Simulation summary

BaSnOTe (Pnma, no. 62) / r2SCAN+rVV10 shifted to the HSE06 gap / direct optical absorption coefficient α at λ = 589 nm: 9.8 per μm
PdPtS2 (Pmmm, no. 47) / r2SCAN shifted to the HSE06 gap / direct optical absorption coefficient α at λ = 589 nm: 11 per μm
C24H12B2N4O4 (P-1, no. 2) / r2SCAN+rVV10 shifted to the HSE06 gap / direct optical absorption coefficient α at λ = 589 nm: 24 per μm
PbCrPa2O8 (Cmmm, no. 65) / r2SCAN shifted to the HSE06 gap / direct optical absorption coefficient α at λ = 589 nm: 9.3 per μm
barium zirconium sulfide (BaZrS3) (P6_3/mmc, no. 194) / r2SCAN+rVV10 shifted to the HSE06 gap / direct optical absorption coefficient α at λ = 589 nm: 15 per μm
GeNTe (C2/m) / r2SCAN+rVV10 shifted to the HSE06 gap / direct optical absorption coefficient α at λ = 589 nm: 92 per μm
Cs3VF8 (P6_3mc, no. 186) / r2SCAN shifted to the HSE06 gap / direct optical absorption coefficient α at λ = 589 nm: 9.2 per μm
FeON (I4/mmm, no. 139) / r2SCAN shifted to the HSE06 gap / direct optical absorption coefficient α at λ = 589 nm: 15 per μm